{"formula": "PuMo2O7 (plutonium molybdenum oxide)", "sg": "Cmc2_1, orthorhombic", "xc": "DFT-r2SCAN", "remark": "the magnetic order is undecided", "net magnetization [μB per atom]": 0.50}
{"formula": "Na3YCl6", "sg": "R-3", "xc": "r2SCAN+rVV10", "net magnetization [μB per atom]": 0.00}
{"formula": "TiRhSi", "sg": "P-62m", "xc": "DFT-r2SCAN", "net magnetization [μB per atom]": 0.00}
{"formula": "LaAu2GaSi (lanthanum gold gallium silicide)", "sg": "I4mm, tetragonal", "xc": "DFT-r2SCAN", "net magnetization [μB per atom]": 0.00}
{"formula": "Tl3(SO4)F", "sg": "Fm-3m, cubic", "xc": "r2SCAN+rVV10", "net magnetization [μB per atom]": 0.00}
{"formula": "LiScSi2O6 clinopyroxene", "sg": "P2_1/c, monoclinic", "xc": "DFT-r2SCAN", "net magnetization [μB per atom]": 0.00}
{"formula": "Mg2MnGe2 (magnesium manganese germanide)", "sg": "Cmcm, orthorhombic", "xc": "DFT-r2SCAN", "net magnetization [μB per atom]": 0.00}
{"formula": "HgV4O8 (mercury vanadium oxide)", "sg": "I4/m, tetragonal", "xc": "DFT-r2SCAN", "net magnetization [μB per atom]": 0.35}
{"formula": "CuMoCl5 (copper molybdenum chloride)", "sg": "C2/m, monoclinic", "xc": "r2SCAN+rVV10", "net magnetization [μB per atom]": 0.00}
{"formula": "Mg2Mn5O12 (magnesium manganese oxide)", "sg": "P2/m, monoclinic", "xc": "r2SCAN+U", "remark": "the magnetic order is undecided", "net magnetization [μB per atom]": 0.79}
{"formula": "GdPdSi (gadolinium palladium silicide)", "sg": "Pnma, orthorhombic", "xc": "DFT-r2SCAN", "net magnetization [μB per atom]": 0.00}
{"formula": "zinc blende GeSi", "xc": "DFT-r2SCAN", "net magnetization [μB per atom]": 0.00}
{"formula": "AlOCl", "sg": "Pmmn", "xc": "r2SCAN+D4", "net magnetization [μB per atom]": 0.00}
{"formula": "AgBi3Te3S2", "sg": "R3m, rhombohedral", "xc": "DFT-PBE", "net magnetization [μB per atom]": 0.00}
{"formula": "WBe intermetallic", "sg": "Pm-3m, cubic", "xc": "DFT-PBE", "net magnetization [μB per atom]": 0.00}
{"formula": "FeVO3 (iron vanadium oxide)", "sg": "P-1, triclinic", "xc": "r2SCAN+U", "net magnetization [μB per atom]": 0.00, "measured": "FeVO3 (phase not stated): saturation moment per atom 0.03 μB (4.2 K, at 11 kG, weak net moment, vibrating coil magnetometer)"}
{"formula": "Ge", "sg": "P-6m2, hexagonal", "xc": "DFT-r2SCAN", "net magnetization [μB per atom]": 0.05}
{"formula": "ArAl2F6", "sg": "Fd-3m", "xc": "DFT-PBE", "net magnetization [μB per atom]": 0.00}
{"formula": "CsSr2Cl5", "sg": "Imm2", "xc": "r2SCAN+rVV10", "net magnetization [μB per atom]": 0.00}
{"formula": "NaBaBi intermetallic", "sg": "F-43m, cubic", "xc": "DFT-PBE", "net magnetization [μB per atom]": 0.00}
{"formula": "Mg4Ni2PtO8 (magnesium nickel platinum oxide)", "sg": "I4/mmm, tetragonal", "xc": "DFT-r2SCAN", "net magnetization [μB per atom]": 0.00}
{"formula": "BaDy2NiO5 (barium dysprosium nickel oxide)", "sg": "Pnma, orthorhombic", "xc": "r2SCAN+U", "remark": "4f moments left out", "net magnetization [μB per atom]": 0.00}
{"formula": "GdIr2Ge2 (gadolinium iridium germanide)", "sg": "P4/nmm, tetragonal", "xc": "DFT-r2SCAN", "net magnetization [μB per atom]": 0.00}
{"formula": "TlF (thallium fluoride)", "sg": "Fm-3m, cubic", "xc": "HSEsol", "net magnetization [μB per atom]": 0.00}
{"formula": "LaNi5Si2P", "sg": "Cmcm, orthorhombic", "xc": "DFT-r2SCAN", "net magnetization [μB per atom]": 0.00}
{"formula": "Tl3MoCl5", "sg": "Cmcm", "xc": "r2SCAN+U+rVV10", "net magnetization [μB per atom]": 0.00}
{"formula": "PbLu2O4 (lead lutetium oxide)", "sg": "Pnma, orthorhombic", "xc": "DFT-r2SCAN", "net magnetization [μB per atom]": 0.00}
{"formula": "CsBa2Br5 (cesium barium bromide)", "sg": "I4/mcm, tetragonal", "xc": "r2SCAN+rVV10", "net magnetization [μB per atom]": 0.00}
{"formula": "Be2B2O5", "sg": "Ima2, orthorhombic", "xc": "DFT-r2SCAN", "net magnetization [μB per atom]": 0.00}
{"formula": "Hf2Co5NiB2 (hafnium cobalt nickel boride)", "sg": "P4/mbm, tetragonal", "xc": "DFT-r2SCAN", "remark": "the magnetic order is undecided", "net magnetization [μB per atom]": 0.16}
{"formula": "YRh2Al2 intermetallic", "sg": "P4/nmm, tetragonal", "xc": "DFT-r2SCAN", "net magnetization [μB per atom]": 0.00}
{"formula": "LaAgSn intermetallic", "sg": "P6_3mc, hexagonal", "xc": "DFT-r2SCAN", "net magnetization [μB per atom]": 0.00}